DFT results

| formula | space group | case | measured | method | remark | result |
|---|---|---|---|---|---|---|
| NbMoTe4 | P-6m2 | - | - | DFT-PBE | - | mean density of states in a window of roughly ±0.2 eV centred on E$_F$ 0.551 states/eV per atom |
| NbMoSSe$_3$ | #156 | -1% [1$\bar{1}$00] uniaxial strain | - | PBE+D3(BJ) | - | mean density of states in a window of roughly ±0.2 eV centred on E$_F$ 0.465 states/eV per atom; total energy per atom referenced to zero strain 1.050 meV/atom; tension-positive uniaxial stress -1.555 GPa |
| TiVSi$_4$ | #38 | - | - | DFT-PBE | - | mean density of states in a window of roughly ±0.2 eV centred on E$_F$ 0.527 states/eV per atom |
| MnSn$_2$ | #140 | biaxially strained by -2.25% in the (100) plane, cell otherwise fixed | unstrained MnSn2 (I4/mcm): ordered moment 2.33 μB (for Mn) | LAK | - | mean density of states in a window of roughly ±0.2 eV centred on E$_F$ 0.400 states/eV per atom; spin polarisation in the vicinity of the Fermi level -14.36 %; highest spin moment of any atom 2.881 μ_B |
| PbCuO2 | P4/mmm | - | - | DFT (r2SCAN) | - | mean density of states in a window of roughly ±0.2 eV centred on E$_F$ 0.268 states/eV per atom; average Fermi velocity 5.438 10⁵ m/s |
| TaSe$_2$ | - | sheet, uniaxial strain ε$_{xx}$ = -1.5%, x ∥ shortest lattice vector | - | DFT (r2SCAN) | - | mean density of states in a window of roughly ±0.2 eV centred on E$_F$ 0.755 states/eV per atom |
| Ni$_2$PdSn | #216 | - | - | revPBE | - | mean density of states in a window of roughly ±0.2 eV centred on E$_F$ 0.700 states/eV per atom; average Fermi velocity 4.900 10⁵ m/s |
| ZrNbCN | #123 | -0.5% [001] uniaxial strain | - | WC | - | mean density of states in a window of roughly ±0.2 eV centred on E$_F$ 0.359 states/eV per atom; average Fermi velocity 7.864 10⁵ m/s; total energy per atom referenced to zero strain 0.666 meV/atom; tension-positive uniaxial stress -3.389 GPa |
| fcc Fe | - | - | ordered moment 0.7 μB (γ (fcc), for Fe, approximate, metastable γ-Fe at low temperature) | DFT (LDA) | not the ground state | mean density of states in a window of roughly ±0.2 eV centred on E$_F$ 1.539 states/eV per atom; average Fermi velocity 3.935 10⁵ m/s; highest spin moment of any atom 0.000 μ_B |
| CoAl$_4$ | #87 | +0.8% [001] uniaxial strain | - | DFT (LDA) | - | mean density of states in a window of roughly ±0.2 eV centred on E$_F$ 0.475 states/eV per atom |
| PbIrAs$_2$ | #160 | at 4 gigapascals | - | BLYP | - | mean density of states in a window of roughly ±0.2 eV centred on E$_F$ 0.574 states/eV per atom; average Fermi velocity 4.850 10⁵ m/s |
| SrHfTe$_6$ | - | sheet | - | DFT-PBEsol | - | mean density of states in a window of roughly ±0.2 eV centred on E$_F$ 0.365 states/eV per atom |
| AgTi$_3$Se$_6$ | #164 | - | - | DFT (LDA) | - | mean density of states in a window of roughly ±0.2 eV centred on E$_F$ 0.463 states/eV per atom |
| Pt$_3$Hg$_3$Ga$_2$ | #6 | - | - | SCAN | - | mean density of states in a window of roughly ±0.2 eV centred on E$_F$ 0.359 states/eV per atom |
| IrAl$_2$ | #123 | biaxial ε$_∥$ = +2%, (001) plane | - | DFT-PBE | - | mean density of states in a window of roughly ±0.2 eV centred on E$_F$ 0.346 states/eV per atom; average Fermi velocity 7.936 10⁵ m/s; total energy per atom referenced to zero strain 11.49 meV/atom; mean in-plane stress σ$_∥$ (positive = tensile) 5.300 GPa |
| HfNb$_2$N$_3$ | #164 | - | - | PW91 | - | mean density of states in a window of roughly ±0.2 eV centred on E$_F$ 0.442 states/eV per atom |
| CuSn$_2$ | #65 | keeping the CuIn$_2$ lattice | - | DFT (LDA) | - | mean density of states in a window of roughly ±0.2 eV centred on E$_F$ 0.372 states/eV per atom |
| ordered Hf$_{0.5}$Ti$_{0.5}$N | #123 | biaxial ε$_∥$ = -1.5%, (001) plane | - | DFT-PBE | - | mean density of states in a window of roughly ±0.2 eV centred on E$_F$ 0.391 states/eV per atom; average Fermi velocity 7.479 10⁵ m/s |
| ordered MnPS$_{1.5}$Te$_{1.5}$ | - | sheet | - | PW91 | - | mean density of states in a window of roughly ±0.2 eV centred on E$_F$ 0.340 states/eV per atom; spin polarisation in the vicinity of the Fermi level 48.47 %; highest spin moment of any atom 4.038 μ_B |
| BaPd$_2$Bi$_2$ | #123 | - | - | LAK | - | mean density of states in a window of roughly ±0.2 eV centred on E$_F$ 0.373 states/eV per atom |
| FeCoTe2 | Imm2 | +2.4% biaxial strain in the (001) plane, other dimensions held | - | DFT-PBEsol | - | mean density of states in a window of roughly ±0.2 eV centred on E$_F$ 0.985 states/eV per atom; spin polarisation in the vicinity of the Fermi level -10.24 %; highest spin moment of any atom 1.863 μ_B; total energy per atom referenced to zero strain 15.12 meV/atom; mean in-plane stress σ$_∥$ (positive = tensile) 5.361 GPa |
| Fe$_3$Co$_3$Mg$_2$C$_2$ | #99 | - | - | DFT-PBEsol | - | mean density of states in a window of roughly ±0.2 eV centred on E$_F$ 0.721 states/eV per atom; spin polarisation in the vicinity of the Fermi level -68.29 %; highest spin moment of any atom 1.420 μ_B |
| W$_2$Mo | #139 | - | - | rSCAN | - | mean density of states in a window of roughly ±0.2 eV centred on E$_F$ 0.476 states/eV per atom; average Fermi velocity 7.654 10⁵ m/s |
| Bi2RuScO6 | P4/mmm | at 8 GPa | - | DFT (r2SCAN) | - | mean density of states in a window of roughly ±0.2 eV centred on E$_F$ 0.270 states/eV per atom; spin polarisation in the vicinity of the Fermi level -63.40 %; highest spin moment of any atom 0.774 μ_B |